First-principles data

r2SCAN run on Ni6Nb5Ta2 (space group R-3m) finished: resistivity times mean free path along worst axis = 15.5 ×10⁻¹⁶ Ω m²
r2SCAN run on AgIr3Sc4 (space group P4/mmm) finished: unscreened plasma energy of free electrons = 3.83 eV, least unscreened plasma energy over polarisations = 3.70 eV, lowest plasmon = 11.87 eV, plasmonic quality −ε1/ε2 at 633 nm = 0.61, sunlight absorbed by an opaque piece = 40 %, daylight through a 10 nm film = 41 %
r2SCAN run on Ba5Ge4 (space group C2/m) finished: interband ε2 (0.5 eV) = 17, interband ε2 (0.75 eV) = 10, interband ε2 (1 eV) = 11, interband ε2 (1.25 eV) = 13, interband ε2 (1.5 eV) = 15, interband ε2 (2 eV) = 14
r²SCAN+rVV10 run on Lu2PbTe4 (space group P2/m) finished: distance to the next valence band = 0.00 eV
r2SCAN run on Zn2IrSr2 (space group C2/m) finished: states at the Fermi level per eV per atom of its element (Sr 4d) = 0.48, states at the Fermi level per eV per atom of its element (Ir 5d) = 0.37, states at the Fermi level per eV per atom of its element (Zn 3d) = 0.009
HSE06 run on IrKCsF6 (space group P312) finished: sizes of the largest moments within atomic spheres (Ir) = 0.55 μB
r2SCAN run on Ag5Mg (space group Amm2) finished: unscreened plasma energy of free electrons = 7.81 eV, least unscreened plasma energy over polarisations = 7.51 eV, lowest plasmon = 7.26 eV, plasmonic quality −ε1/ε2 at 633 nm = 4.2, sunlight absorbed by an opaque piece = 11 %, daylight through a 10 nm film = 43 %
r2SCAN run on Cu2AuGa (space group Pmmn) finished: resistivity times mean free path along worst axis = 10.5 ×10⁻¹⁶ Ω m²
r2SCAN run on Mg2HfIr3 (space group Cmmm) finished: elastic constant (C11) = 323 GPa, elastic constant (C12) = 96.5 GPa, elastic constant (C13) = 124 GPa, elastic constant (C22) = 321 GPa, elastic constant (C23) = 126 GPa, elastic constant (C33) = 288 GPa
r²SCAN+SOC run on ScAgGeS3 (space group Cmcm) finished: valence spin splitting = 0.00 meV, valence spin splitting coefficient α = 0.00 eV Å, conduction spin splitting = 0.00 meV, conduction spin splitting coefficient α = 0.00 eV Å
r2SCAN run on Ba4Ta2WO12 (space group R3m) finished: hole mass (in the ab plane) = 3.9 m_e, hole mass (along c) = 18 m_e
r2SCAN run on PbAt4O12 (space group P-1) finished: formation energy = -0.40 eV per atom
r²SCAN+rVV10 run on C12H12CdO6 (space group C2/c) finished: volume = 9.4 Å³ per atom
r2SCAN run on ZnAuBa2 (space group Amm2) finished: colour CIELAB (L*) = 82, colour CIELAB (a*) = 1, colour CIELAB (b*) = 18, colour CIELAB (C*) = 18
r2SCAN run on GaMn6CaGe5 (space group P-6m2) finished: largest spin moment within a sphere = 3.41 μB, best other order less best altermagnet = -93 meV per magnetic atom
r2SCAN run on GaMn3V2 (space group Cmmm) finished: resistivity times mean free path along worst axis = 18.6 ×10⁻¹⁶ Ω m², spin polarisation of current = 85 %
r2SCAN run on Zn5Pt2Ir (space group I4/mmm) finished: colour CIELAB (L*) = 82, colour CIELAB (a*) = 0.00, colour CIELAB (b*) = 9, colour CIELAB (C*) = 9
r²SCAN+rVV10 run on Au3CsTe2 (space group P-3m1) finished: electron mass (in the ab plane) = 0.32 m_e, electron mass (along c) = 0.22 m_e
r²SCAN+rVV10 run on Bi2SnSr (space group P4/mmm) finished: field gradient Vzz (Bi) = 64.0 ×10²¹ V/m², field gradient's asymmetry (Bi) = 0.09, quadrupole coupling size (Bi) = 653 MHz, highest NQR line (Bi) = 109 MHz
r2SCAN run on GaIr3 (space group Imm2) finished: permittivity at 633 nm (ε1) = 0.47, permittivity at 633 nm (ε2) = 33
r²SCAN+U run on UCs2SCl5 (space group I4mm) finished: electron mass (in the ab plane) = 6.3 m_e
r2SCAN run on Bi2Cu5B4O14 (space group P-1) finished: shear modulus = 32.8 GPa, Young's modulus = 84.1 GPa, Poisson ratio = 0.28, density = 5.58 g/cm³, hydrostatic bulk modulus = 54.3 GPa, universal anisotropy index = 3.4
r2SCAN run on Zn2La3Sr (space group P4/mmm) finished: magnetic moment = 0.00 μB per atom
r²SCAN+rVV10 run on Sn2CaSrS4 (space group P2/m) finished: calculated least direct gap = 1.43 eV, calculated band gap with spin-orbit coupling = 1.39 eV
r²SCAN+U run on CrPtNiO6 (space group P-31c) finished: sizes of spin moments (with spin-orbit coupling, Ni) = 1.76 μB, sizes of spin moments (with spin-orbit coupling, Pt) = 0.28 μB, sizes of spin moments (with spin-orbit coupling, Cr) = 1.75 μB, sizes of spin moments (with spin-orbit coupling, O) = 0.29 μB, net spin moment (with spin-orbit coupling) = 1.89 μB per formula unit
r²SCAN shifted to the HSE06 gap run on Cs6PoO6 (space group R-3) finished: refractive index at 589 nm (across c) = 1.97, refractive index at 589 nm (along c) = 1.96
r2SCAN run on PdIrYLa (space group F-43m) finished: electrons per atom (filled shells, Ir 5d) = 8.1, band centre from the Fermi level (filled shells, Ir 5d) = -2.49 eV, electrons per atom (filled shells, Pd 4d) = 9.3, band centre from the Fermi level (filled shells, Pd 4d) = -3.38 eV
r²SCAN+rVV10 run on ZnC (space group P63/mmc) finished: colour CIELAB (L*) = 61, colour CIELAB (a*) = 25, colour CIELAB (b*) = -13, colour CIELAB (C*) = 28
r2SCAN run on Ga2Y4S (space group C2/m) finished: electrons per atom (filled shells, S 3p) = 4.6, band centre from the Fermi level (filled shells, S 3p) = -5.08 eV
r²SCAN shifted to the HSE06 gap run on antifluorite potassium oxide finished: onset of direct absorption at 10 per μm = 4.09 eV, direct absorption at 589 nm = 0.00 per μm, efficiency of an ideal solar cell 0.5 μm thick by direct absorption = 0.5 %
HSE06 run on CaSn2Bi2 (space group R-3m) finished: calculated band gap = 0.00 eV
r2SCAN run on ZnNi2La2 (space group P4/mbm) finished: mean Bader charge (La) = 1.22 e, mean Bader charge (Ni) = -0.92 e, mean Bader charge (Zn) = -0.59 e